DFT results

Within Boltzmann equation in PET-MAD, on a structure that the potential relaxed and DFT didn't, triclinic TlPbCuSiO4 in P-1 (temperature: 300) is found to have an off-diagonal share of the lattice thermal conductivity at 300 K in an MLIP-based BTE calculation of 43.10 %, a four-phonon scattering rate normalized to the total rate for heat-carrying phonons at 300 K (BTE with MLP force constants) of 17.1 %, a phonon mean free path at 50% cumulative lattice thermal conductivity at 300 K (BTE, machine-learning potential) of 7.8 nm, a κL along a at 300 K (MLIP, BTE) of 0.61 W m⁻¹ K⁻¹, a lattice contribution to the thermal conductivity along b at 300 K (Boltzmann transport, ML interatomic potential) of 0.55 W m⁻¹ K⁻¹ and a κL along c at 300 K (MLIP-BTE) of 0.42 W m⁻¹ K⁻¹. Li5Cd4SnSb3 in P-42m was studied in r2SCAN, where its computed Eg equals 0.4 eV.